Calculated properties

Compound; Symmetry; Case; Method; Remark; Result
monoclinic zirconium oxide; -; H–N defect pair (H_i–N_O), charge -1, spin 1/2, on the O site with 3 Zr at a mean 2.09 Å, about C1 symmetry, nucleus: Zr with 7 O at 2.09 to 2.27 Å, 3.3 Å from the atom with the most spin; r2SCAN on HSE06 geometries; "not checked against measurements; this charge is never the stable one"; quadrupole coupling eQVzz/h of ⁹¹Zr -15.7 MHz
monoclinic HZO; Pc; N interstitial defect (N_i), polar orthorhombic phase, Hf and Zr in alternate (001) planes, charge -2, spin 1/2, about C1 symmetry, nucleus: Zr with 1 N at 2.11 Å and 7 O at 2.14 to 2.61 Å, 2.11 Å from the atom with the most spin; PBEsol on HSE06 geometries; this charge is never the stable one; "quadrupole coupling eQVzz/h of ⁹¹Zr 40.0 MHz; net spin on the atom (in its Voronoi cell) -0.001 electrons"